Calculated properties

Task: estimate the ωB97M-V//ωB97X-D3(BJ) result for the dissociation of SiHFBr⁻ into SiHBr and F⁻ in the gas phase (remark: not checked against measurements).
Answer: ΔE_diss(0 K) 3.91 eV

Task: estimate the ωB97X-D3(BJ) result for gaseous In(SiHCl2)(CH3)2.
Answer: μ_tot 2.93 D

Q: What does HISS give for oxygen vacancy in low-density amorphous InGaZnO4 (4.75 g/cm³) (168-atom sample no. 4) (remark: a learned potential made the glass; not checked against measurements; corrected for the glass's own relaxation)?
A: The (+2/0) charge transition level below the conduction band minimum, between the most stable site of each charge state is 0.35 eV.

Task: estimate the PW6B95-D3(BJ)//ωB97X-D3(BJ) result for the reactant complex of the gas-phase ligand exchange MoHCp(CO)3 + AlH3 → MoH2(CO)3 + AlH2Cp (singlet) (remark: not checked against measurements).
Answer: enthalpy minus the summed enthalpies of the isolated reactants, all at 298 K -51.0 kJ mol⁻¹